Computed values

MgPb2SnS4 (P2/m), -1.2% uniaxial strain along [100] / SCAN+rVV10 / calculated band gap 0.0 eV
ordered CsMgAs0.5Sb0.5 (P4mm) / HSE06 / calculated band gap 1.5 eV
Ti3GaN2 (P63/mmc) / r2SCAN+D3(BJ) / calculated band gap 0.0 eV
BaN3Cl (P2_1/m) / HSE06 / calculated band gap 5.4 eV
beryllium oxide (I4/m), (001)-plane biaxial strain: +4.5%, cell clamped out of plane / r2SCAN50 / calculated band gap 10.9 eV; vs expt.: unstrained BeO (P63mc): band gap = 10.6 eV
AlB3N4 (P-43m), at 16 GPa / DD-RSH-CAM / calculated band gap 5.9 eV
Ti2WZrSi4 (Pm) / HISS / calculated band gap 0.0 eV
Nb6Pt3CuNi2 (C2/m) / HISS / calculated band gap 0.0 eV
Pd3CuSc4 (P4/mmm) / PBEsol / calculated band gap 0.0 eV
Cu2BaO2 (I4_1/amd) / LDA (VWN) / calculated band gap 1.4 eV
Cu2ScYO4 (P-3m1) / EV93 / calculated band gap 2.5 eV
CuLaO3 (R-3c), -1% biaxial strain parallel to (10-10) / HSE06 (remark: doubtful) / calculated band gap 0.5 eV
ZrHf2S5Se (Cm) / optB88-vdW / calculated band gap 0.8 eV
Co2SrP2 (P3_221), same cell size and shape as SrIr2P2 / PBEsol+U / calculated band gap 0.2 eV
LaPdGaSn (R3m) / HSE06 / calculated band gap 0.0 eV
Al2NbTi2 (Amm2) / optB88-vdW / calculated band gap 0.0 eV
Cu2Ti (Cmcm) / PBEsol / calculated band gap 0.0 eV
CuAuLa2Ge2 (P-6m2) / HISS+SOC / calculated band gap 0.0 eV
In5N3As2 (R-3m) / HSE06 / calculated band gap 0.0 eV
WSi2C3 (P3m1) / HSEsol / calculated band gap 0.0 eV
ordered Ga0.5Al0.5Se0.5S0.5 (P3m1), -2% biaxial strain parallel to (0001) / MS0 / calculated band gap 1.9 eV
ordered Ba0.5Sr0.5HfO3 (R3), sheared by +2.25% between the [0001] and [11-20] axes / DD-RSH-CAM / calculated band gap 7.5 eV
Rb2TlPO4 (Imm2), on the lattice of K2TlPO4 / evGW@r2SCAN / calculated band gap 6.5 eV
In3CuLa4 (Pmm2) / vdW-DF2 / calculated band gap 0.0 eV